According to PBE, the neutral point defect v_{Nb} (6-fold site) in trigonal Ta3Nb2VN6 [P3] (36 atoms/cell) has a density of states within about 0.4 eV of the Fermi level of 0.254 states/eV per atom.
At the PBEsol level, a (001) slab of monoclinic PdNi5Al6 [C2/m] (6.1 Å thick film) shows a surface energy of 1.83 J/m2.
At the LDA level, a (11-20) slab of rhombohedral ordered ZnS0.6Se0.4 [R3m] (7.6 Å thick film) shows a calculated band gap of 2.28 eV.
According to PBEsol, a (001) slab of C11b WSi2 (11.7 Å thick film) has a surface energy of 2.81 J/m2.